DFT results

formula, symmetry, system, functional, calculated VBM–CBM gap [eV], experiment
CsInCl4, P42/nmc, -1.5% biaxial strain in the (001) plane, GGA-PBEsol, 3.73, -
SbTe4, P4/mcc, -1.5% biaxial strain in the (001) plane, revPBE, 0.00, -
MgCdC12, P6/mmm, at 5 GPa, GGA-PBE, 0.00, -
CsB2C6, Amm2, -, PW91, 0.00, -
AgInSe2, I4/mcm, -, r²SCAN, 0.21, "AgInSe2 (chalcopyrite, I-42d): band gap = 1.24 eV"
MgCd2ZnS4, P3m1, P3m1 order with 40% unlike pairs, rSCAN, 2.15, -
PbGe2Te2Se, P1, -, LDA, 0.54, -
MoSe2, -, "free-standing 2D crystal, +3% biaxial strain in its plane", PBE0@PBE, 2.53, -